Computed values

Compound & Space group & Case & Theory & Remark & Result & measured \\
\hline
(110)-oriented Mn2CoZn surface & P4mm & 4.0 Å thick & HSE & - & magnetic moment per atom 2.48 μB per atom & - \\
2H-BaNiO3 & P63/mmc & - & GGA-PBEsol & - & lattice parameter a 5.585 Å; unit-cell parameter c 4.778 Å & a = 5.631, c = 4.808 Å (hexagonal) \\
Ta3Ni4 & I4/mmm & (100) surface, 7.8 Å film & HSE & - & DOS near E_F (about ±0.2 eV) 0.547 states/eV per atom & - \\
(100)-oriented FeSb2O6 surface & P42/mnm & 9.4 Å thick & HISS & - & magnetic moment per atom 0.44 μB per atom & - \\
AgAu3In8 & P422 & - & SG4 & - & maximum phonon frequency at Γ (simulation cell) 164.1 1/cm; formation energy referenced to the I4/mcm phases of AgIn2 and AuIn2 -4.293 meV/atom & - \\
BiAlTe3 & P21/m & (010) surface, 4.1 Å film & GGA-PBEsol & - & average nearest-neighbor distance ⟨d_NN⟩ 2.663 Å; distance between the top and bottom atomic planes of the slab 3.463 Å; smallest interatomic separation 2.553 Å & - \\
(110)-oriented Mn2FeGa surface & Fm-3m & 6.1 Å thick & PBEsol+DMFT & - & calculated band-gap energy 0.00 eV & - \\
Hf2Ti2N & Cmmm & - & r²SCAN & - & V/N 16.6 A^3/atom & - \\
Cd2SnBr6 & C2/m & - & PET-MAD-S 1.6+D3(BJ) (machine-learned potential) & - & bulk modulus B 18 GPa & - \\
(001)-oriented NbFeGe surface & Pnma & 10.5 Å thick & HSE03 & - & electron work function 4.04 eV & - \\
(101)-oriented CrRu5Al4 surface & P4/mmm & 11.6 Å thick & r²SCAN & doubtful & DOS near E_F (about ±0.2 eV) 0.621 states/eV per atom; spin polarisation near the Fermi level 23.49 %; largest single-site spin moment (m_max) 2.423 μB & - \\
MgCu2SiS4 & Pmn21 & Sb substituting for Mg (Sb_Mg), 1 in every 4 substituted & DFT-LDA & - & cell spin magnetic moment 1 μB; largest single-site spin moment (m_max) 0.679 μB & - \\